Simulation summary

1. Na2PtS2 (Immm), (010) surface, 9.9 Å film: HSE06 hybrid DFT calculated band gap 0.83 eV
2. MnPt4Ni5 (P4/m), (110) surface, 8.4 Å film: HSE06 hybrid DFT calculated band gap 0.00 eV
3. AuInBi (P3m1), (11-20) surface, 9.4 Å film: HSE06 hybrid DFT calculated band gap 0.00 eV
4. MgHfNi2 (P4/mmm): optPBE-vdW calculated band gap 0.00 eV
5. Hf4Fe (I4/m), (100) surface, 11.5 Å film: HSE06 hybrid DFT calculated band gap 0.00 eV
6. WCrO4 (Cmmm), (010) surface, 13.4 Å film: HSE03 (remark: not the ground state) calculated band gap 0.00 eV
7. MgSc3Pd2, (110)-oriented slab, about 12 Å thick, with Cd for the outermost Mg: HSE06 hybrid DFT calculated band gap 0.00 eV
8. Rb4ICl7 (Amm2): HSE06 hybrid DFT calculated band gap 3.16 eV
9. VTa2NbC4 (R3m), (11-20) surface, 4.6 Å film: HISS calculated band gap 0.00 eV
10. 1T-PtSe2, 2D sheet, 1 layer: DFT-LDA calculated band gap 1.33 eV [experimental value: PtSe2 (1T, P-3m1): band gap 1.79 eV (monolayer, scanning tunneling spectroscopy)]
11. Au4Ag5In (C2/m): HSE06 hybrid DFT calculated band gap 0.00 eV
12. Rh4Pt (I4/m): r2SCAN+SOC calculated band gap 0.00 eV
13. AgCd2AlS4 (I-42m): HSE03 calculated band gap 2.26 eV
14. Na2TiO3, (001) film, about 8 Å thick: HSE06 hybrid DFT calculated band gap 4.84 eV
15. ScBiO3 (Pnma), (100) surface, 8.8 Å film: HSE06 hybrid DFT calculated band gap 3.19 eV
16. Ca2Zn3 (P4/mbm), (100) surface, 10.6 Å film: r2SCAN meta-GGA calculated band gap 0.00 eV
17. CaCdI4 (C2/m), 2D sheet, 2 layers: HSEsol calculated band gap 3.40 eV
18. SrSiAs2 (I-42d), (110) surface, 5.0 Å film: HSE06 hybrid DFT calculated band gap 1.82 eV
19. La2Rh2In3 (C2/m), (100) surface, 9.4 Å film: HSE06 hybrid DFT calculated band gap 0.00 eV
20. CaAuGa (C2/m), (001) surface, 10.7 Å film: r2SCAN+SOC calculated band gap 0.00 eV
21. MgZn2N2 (P-3m1): optPBE-vdW calculated band gap 0.41 eV
22. HfTa5Mo6 (Immm), (001) surface, 6.8 Å film: HSE06 hybrid DFT calculated band gap 0.00 eV
23. HgZnSeTe (Pmn21): N12-SX calculated band gap 0.44 eV
24. LiMgH3 (R-3), (11-20) surface, 7.4 Å film: HSE06 hybrid DFT calculated band gap 4.33 eV